## intermetallic Mg7Cu2Ga2 (space group C2/m)
r²SCAN results
reflectance (λ = 450 nm): 80 %
reflectance (λ = 550 nm): 81 %
reflectance (λ = 633 nm): 81 %
reflectance (λ = 650 nm): 80 %

## intermetallic ZrPd6Ag (space group P4/mmm)
r²SCAN results
reflectance (λ = 450 nm): 61 %
reflectance (λ = 550 nm): 66 %
reflectance (λ = 633 nm): 55 %
reflectance (λ = 650 nm): 53 %

## intermetallic La2Au3ZnSn4 (space group P-4m2)
r²SCAN results
reflectance (λ = 450 nm): 57 %
reflectance (λ = 550 nm): 56 %
reflectance (λ = 633 nm): 57 %
reflectance (λ = 650 nm): 57 %

## Zr2TiN3 (zirconium titanium nitride) (space group I4/mmm)
r²SCAN results
reflectance (λ = 450 nm): 53 %
reflectance (λ = 550 nm): 79 %
reflectance (λ = 633 nm): 88 %
reflectance (λ = 650 nm): 89 %

## intermetallic Sc2MgAg6 (space group C2/m)
r²SCAN results
reflectance (λ = 450 nm): 48 %
reflectance (λ = 550 nm): 50 %
reflectance (λ = 633 nm): 53 %
reflectance (λ = 650 nm): 53 %

## intermetallic Ca5MgZn2 (space group I4/mcm)
r²SCAN results
reflectance (λ = 450 nm): 79 %
reflectance (λ = 550 nm): 78 %
reflectance (λ = 633 nm): 80 %
reflectance (λ = 650 nm): 79 %

## Y3RuIn3Ge2 (yttrium ruthenium indium germanide) (space group P-62m)
r²SCAN results
reflectance (λ = 450 nm): 55 %
reflectance (λ = 550 nm): 46 %
reflectance (λ = 633 nm): 47 %
reflectance (λ = 650 nm): 48 %

## intermetallic Ca2Pt4Al3 (space group Cmce)
r²SCAN results
reflectance (λ = 450 nm): 48 %
reflectance (λ = 550 nm): 56 %
reflectance (λ = 633 nm): 61 %
reflectance (λ = 650 nm): 63 %